crystal, symmetry, functional, remark, ΔH_mix relative to ZrPdGe (Pnma) and HfPdGe (Pnma) [meV per atom]
ordered Hf0.5Zr0.5PdGe, "Pmn21, orthorhombic", DFT (LDA), doubtful: it includes the strain energy of another functional's geometry, 0.578